{"formula": "wurtzite GaN", "case": "S(N)–Mn(Ga) complex, q = 0, point group Cs", "xc": "RPBE at r2SCAN's lattice", "average distance between the defect S atom and 3 neighboring Ga atoms [Å]": 2.238}
{"formula": "zinc-blende GaAs", "sg": "F-43m", "case": "S on As's site next to Zn on Ga's site, charge 0, C3v symmetry", "xc": "HSE06 at r2SCAN's lattice", "average distance between the defect S and its 3 neighbouring Ga atoms in a supercell of 64 lattice sites sampled at a single k-point [Å]": 2.442}